{"compound": "YBiSe₃", "space_group": "R3m, no. 160", "method": "r2SCAN's bands fitted to HSE06's (with spin-orbit coupling)", "energy gap Eg of the band structure used, at the HSE06+SOC level [eV]": 0.71}